When SiO<sub>2</sub> with ATO topology at 295 K and 8 bar (100% CF<sub>4</sub>) is calculated with our DFT code (PBE-D4), the barrier to diffusion through the crystal is 1.11 RT. We ran VASP (PBE-TS) on GeO<sub>2</sub>-LAU at T = 220 K and p = 1 bar (pure krypton gas) and found that its barrier to diffusion through the crystal is 12.5 RT and its log10(K<sub>H</sub> [mmol g⁻¹ bar⁻¹]) is 2.13. We ran our DFT code (PBE-D4) on BPO<sub>4</sub> (ATS topology) at T = 470 K and p = 1 bar (100% SF<sub>6</sub>) and found that its barrier to diffusion through the crystal is 0.263 RT.